First-principles data

- Mg8Pt4Pd2ZnIn in P2/m: BEEF-vdW density of states within about 0.4 eV of the Fermi level 0.326 states/eV per atom
- Fe6Si3N2 in R-3m, at 6 gigapascals: LDA density of states within about 0.4 eV of the Fermi level 0.906 states/eV per atom, spin polarisation near the Fermi level -12.07 %, largest spin moment on one atom 1.476 μB
- LiNbIrAl in P4222: LDA density of states within about 0.4 eV of the Fermi level 0.523 states/eV per atom
- Ru6Cd5P in Immm, at 20 gigapascals: BEEF-vdW density of states within about 0.4 eV of the Fermi level 1.036 states/eV per atom, spin polarisation near the Fermi level -4.19 %, largest spin moment on one atom 0.434 μB
- YRu3AlSn in P63/mmc, +2.4% equibiaxial strain in (0001): r²SCAN+D3(BJ)-ATM density of states within about 0.4 eV of the Fermi level 1.022 states/eV per atom, energy relative to the unstrained cell 16.49 meV/atom, mean in-plane stress, positive in tension 5.848 GPa
- Y3MoO6 in R-3, +2% equibiaxial strain in (10-10): r²SCAN (remark: doubtful: a missing or small moment may come from starting with too little spin, or none) density of states within about 0.4 eV of the Fermi level 0.481 states/eV per atom, energy relative to the unstrained cell 0.236 meV/atom, mean in-plane stress, positive in tension 1.510 GPa
- MgTiRh4Zn2 in P4/mmm, P4/mmm chemical order, 67% hetero-pairs: N12 density of states within about 0.4 eV of the Fermi level 0.429 states/eV per atom
- Ru2Ir9Co in P4/mmm, +1.2% equibiaxial strain in (001): r²SCAN density of states within about 0.4 eV of the Fermi level 0.878 states/eV per atom, spin polarisation near the Fermi level -3.05 %
- NpB2Ge in R-3m: MVS density of states within about 0.4 eV of the Fermi level 0.557 states/eV per atom, spin polarisation near the Fermi level 49.77 %, largest spin moment on one atom 3.623 μB
- Hf4NbWN6 in Amm2: GGA-PBEsol density of states within about 0.4 eV of the Fermi level 0.325 states/eV per atom, shear modulus (Hill average) 174.2 GPa, Young's modulus (Hill average) 438.7 GPa, Poisson's ratio (Hill average) 0.259, longitudinal speed of sound in a polycrystal 6.282 km/s, transverse speed of sound in a polycrystal 3.581 km/s
- Hf3RhCo4Ir4 in P2/m: r²SCAN density of states within about 0.4 eV of the Fermi level 0.614 states/eV per atom, spin polarisation near the Fermi level -37.95 %, largest spin moment on one atom 1.887 μB
- PbSn4ZnSe6 in P2/m: HSE density of states within about 0.4 eV of the Fermi level 0.041 states/eV per atom